DFT results

With r2SCAN, we obtain for Al₂PAs in #166 a transverse speed of sound in a polycrystal of 3.874 km/s and an elastic Debye temperature of 454.2 K.
With DD-r2SCANH, we obtain for Cu₄Al₂InBS₈ in #5 (ε_biax = +1% in the (001) plane, all other strains zero) a calculated smallest direct gap of 2.657 eV.